DFT results

With DFT (PBEsol), we obtain for the band of the skeletal bend at C bonded to three C and N (mixed with the skeletal bend at Mo bonded to four N; rock of CH3 bonded to C; one mode per cell) at the reacting site after the step N-H* + Mo(NtBu)2(NMe2)2 → N-Mo(NtBu)2(NMe2)* + HNMe2 on (0001) surface of β-Si3N4 bearing 6.0 NH2 and 6.0 NH per square nanometer (cell area 1.5 nm²) (remark: such values missed their lab check in r2SCAN+rVV10; the product may have lower forms) a harmonic vibrational frequency of 447 1/cm.
With rev-vdW-DF2, we obtain for the band of the Si-O stretch of O bonded to Hf and Si (mixed with the Hf-O stretch of O bonded to Hf and Si; one mode per cell) at the reacting site before the step O-HfCl3* + MeNH2 → O-HfCl2(NHMe)* + HCl (earlier: HfCl4 binds at O-H and loses Cl as HCl) on hydroxylated (101) face of α-cristobalite SiO2 with 4.9 OH nm⁻² present as single silanols (cell area 1.6 nm²) (remark: such values missed their lab check in r2SCAN+rVV10) a harmonic vibrational frequency of 999 1/cm.
With r2SCAN+rVV10, we obtain for the band of the C-C stretch of CH3 bonded to C (mixed with the rock of CH3 bonded to C; one mode per cell) at the reacting site after the step Ge-H* + Hf(NEtMe)4 → Ge-NEtMe* + HfH(NEtMe)3 on Ge(100)-(2×1):H with one H bonded to each Ge of every dimer (cell area 1.3 nm²) (remark: the product may have lower forms) a harmonic vibrational frequency of 1073 1/cm.
Calculations on an oxygen interstitial paired with silicon substituting for lanthanum in A-type La2O3 (charge -1, at a 4-fold site of O, C1 but nearly Cs symmetry, local vibrational mode: the 2nd highest of 5) with RPBE at r2SCAN's lattice (remark: its lab check passed, but had no case like this; the structure may be metastable in r2SCAN) yield a harmonic frequency of 775 1/cm.
Calculations on the band of the Si-H stretch of SiH3 bonded to Ge (one mode per cell) at the reacting site after the step Si2H6(g) → SiH3* + SiH3* (at two bonded surface atoms (bare Si and bare Ge)) on Si(110) with adsorbed H covering the rest of the surface (cell area 1.3 nm²) with DFT (PBEsol) (remark: the product may have lower forms) yield a harmonic vibrational frequency of 2167 1/cm.
With r2SCAN+rVV10, we obtain for a gain peak (mostly the C-O stretch of O bonded to C and Ru; the higher in wavenumber of 2 such) in the infrared difference spectrum (after less before, reacting groups only, field normal to the surface, 20 cm-1 line width) of the step W(CO)6 → W(CO)5* + CO* on bare (0001)-oriented Ru (cell area 1.0 nm²) (remark: such values missed their lab check in r2SCAN+rVV10; the product may have lower forms) a harmonic vibrational frequency of 1564 1/cm.
Calculations on the band of the bend of OH bonded to Ga and W (mixed with the W-F stretch of F bonded to W; the lower in wavenumber of 2 such; one mode per cell) at the reacting site after the step O-H* + WF6 → O-WF5* + HF on a-InGaZnO4 surface at a coverage of 6.9 OH/nm² (cell area 1.2 nm²) with r2SCAN+rVV10 (remark: such values missed their lab check in r2SCAN+rVV10; one small patch, and a learned potential made the glass; the product may have lower forms) yield a harmonic vibrational frequency of 695 1/cm.
Calculations on Si on Al's site next to a vacancy of N in wurtzite AlN (space group P63mc) (charge -1, Cs symmetry, local vibrational mode: the 2nd highest of 2, in a phonon gap) with HSE06 at r2SCAN's lattice (remark: its lab check passed, but had no case like this) yield a harmonic frequency of 601 1/cm.